First-principles data

Crystal & System & Method & Remark & Quadrupole coupling C_Q of ⁶⁷Zn [MHz] & Field-gradient asymmetry η \\
\hline
a-InGaZnO$_{4}$ (cooling rate 270 K/ps) & Zn atom (neighbours O at 1.97, 1.99 and 2.07 Å; H at 1.63 Å; nearest metal Zn at 2.91 Å; 1.63 Å from the defect) at an O vacancy holding two H (charge +2; as one H on metal and a hydroxyl; the missing O was bonded to 2 In and 2 Zn; nearest metals Zn at 1.7 Å, Zn at 1.9 Å, In at 2.9 Å, In at 3.4 Å and Ga at 3.5 Å) & HSE06 on r2SCAN geometries & such values missed their lab check; a learned potential made the glass; includes a lasting rearrangement of the glass & -19.1 & 0.81 \\